[r²SCAN+rVV10] TiCl4 bound to hydroxylated monoclinic HfO2(001), areal density of bridging OH 7.6/nm², associative (non-dissociative) adsorption at 0.95 nm⁻²: shortest Cl_ads–Hf_surf bond distance = 2.68 Å, shortest Ti_ads–O_surf bond distance = 1.90 Å, O-H(surf)···Cl hydrogen bond length (shortest, H···Cl) = 2.37 Å, largest Ti-Cl bond length change upon adsorption = 0.241 Å